* clean Cu(111), surface Cu atom (bonded to 9 Cu, and to N of the adsorbate; 0.1 Å above the adsorbate-free surface's top heavy atom; one of 2 alike) beside intact adsorbed N2H4, surface coverage 1.14 nm⁻²: r²SCAN+rVV10 d_min(Cu–Cu) 2.50 Å, longest Cu–Cu bond length 2.60 Å, interatomic distance of the Cu-N bond (substrate to adsorbate) 2.15 Å